Calculated properties

Q: What does DFT-HSE06 give for Pb10Mg2Te3Se6S3 [I4/mmm]?
A: The formation energy from the elements is -0.62 eV per atom.

Q: What does DFT-PBEsol give for monoclinic Nb5Ta3N12 [Pm, #6]?
A: The formation energy from the elements is -1.16 eV per atom.

Task: estimate the DFT-PBEsol result for CoPtCu4Al [Pm].
Answer: formation energy from the elements -0.07 eV per atom

Task: estimate the r2SCAN+rVV10 result for FeSi2 [Cmce].
Answer: formation energy from the elements -0.31 eV per atom
As measured, FeSi2 (Cmce) has a formation enthalpy of -18.6 kcal/mol (298 K).

Q: What does DFT-r2SCAN give for monoclinic AlGaPSb [P2/m, #10]?
A: The formation energy from the elements is -0.12 eV per atom.

Q: What does PET-OMAD-S (machine-learned potential) give for orthorhombic Ru2YBP [Cmcm, #63]?
A: The formation energy from the elements is -0.74 eV per atom.

Q: What does DFT-HSE06 give for tetragonal Ga3ZnIr4Ca2 [P-4m2, #115]?
A: The formation energy from the elements is -0.57 eV per atom.

Q: What does DFT-r2SCAN give for tetragonal CaSrTe4 [P4/nbm, #125]?
A: The formation energy from the elements is -1.28 eV per atom.